Simulation summary

BaNb3O7 [I-4m2] | r2SCAN, for the best-conducting or the mean polarisation | energy of the lowest plasmon for the best-conducting or the mean polarisation 2.37 eV